- AuInTe2 (No. 60): r²SCAN+rVV10 occupation n_5d per Au atom 9.8, occupied Au 5d band center relative to the valence band maximum -3.04 eV, occupation n_5s per In atom 1.2, occupied In 5s band center relative to the valence band maximum -5.42 eV, occupation n_5p per In atom 1.8, occupation n_5s per Te atom 1.8
- BaSr4H10 (R-3m): DFT-r2SCAN occupation n_5p per Ba atom 6.0, occupied Ba 5p band center relative to the valence band maximum -12.67 eV, occupation n_1s per H atom 1.6, occupied H 1s band center relative to the valence band maximum -2.16 eV
- CsMgPdCl6 (C2): r²SCAN+rVV10 occupation n_5p per Cs atom 6.0, occupied Cs 5p band center relative to the valence band maximum -7.20 eV, occupation n_4d per Pd atom 8.4, occupied Pd 4d band center relative to the valence band maximum -3.33 eV, occupation n_3p per Cl atom 5.5, occupied Cl 3p band center relative to the valence band maximum -2.60 eV
- perovskite LuGaO3: DFT-r2SCAN occupation n_4p per Ga atom 0.7, occupied Ga 4p band center relative to the valence band maximum -3.38 eV, occupation n_2p per O atom 4.9, occupied O 2p band center relative to the valence band maximum -1.83 eV
- Rh2SnSb (No. 31): DFT-r2SCAN occupation n_5s per Sb atom 1.5, mean energy of the filled antimony 5s states measured from the Fermi level -10.13 eV, occupation n_5p per Sb atom 3.1, mean energy of the filled antimony 5p states measured from the Fermi level -4.06 eV
- MnGa (No. 12): DFT-r2SCAN occupation n_3d per Mn atom 5.7, mean energy of the filled manganese 3d states measured from the Fermi level -2.57 eV, occupation n_4s per Ga atom 1.2, mean energy of the filled gallium 4s states measured from the Fermi level -7.04 eV, occupation n_4p per Ga atom 2.5, mean energy of the filled gallium 4p states measured from the Fermi level -3.89 eV
- Ta7P4 (No. 12): DFT-r2SCAN occupation n_5d per Ta atom 4.2, mean energy of the filled tantalum 5d states measured from the Fermi level -3.33 eV, occupation n_3p per P atom 3.6, mean energy of the filled phosphorus 3p states measured from the Fermi level -5.57 eV
- ordered Mg1.5Zn2.5Ag (No. 2): DFT-r2SCAN occupation n_4d per Ag atom 9.9, mean energy of the filled silver 4d states measured from the Fermi level -5.45 eV, occupation n_3d per Zn atom 10, mean energy of the filled zinc 3d states measured from the Fermi level -7.80 eV